With HSE06 on r2SCAN geometries, we obtain for interstitially incorporated Y in amorphous AlN (q = +1, mean over supercells) (remark: not checked against measurements; a learned potential made the glass; a lower path may be missing) a diffusion barrier for 10 Å of travel starting at the global-minimum site of 4.36 eV. With DD-PBE0 on r2SCAN geometries, we obtain for interstitially incorporated Rh in amorphous GeO2 (q = +1, mean over supercells) (remark: not checked against measurements; a learned potential made the glass) a diffusion barrier for 10 Å of travel starting at the global-minimum site of 1.21 eV. With DD-PBE0 on r2SCAN geometries, we obtain for an extra Rb atom in porous organosilicate dielectric (SiCOH) with 2 CH3 : 3 Si (q = +1, mean over supercells) (remark: not checked against measurements; the glass is a bond-switching model) a diffusion barrier for 10 Å of travel starting at the global-minimum site of 0.51 eV. With r2SCAN+rVV10 on r2SCAN geometries, we obtain for an extra Ni atom in amorphous GeO2 (charge 0, mean over cells) (remark: not checked against measurements; a learned potential made the glass; charge or spin leaves the guest in some cells; an electronic state is unsure) a diffusion barrier for 10 Å of travel starting at the global-minimum site of 2.39 eV.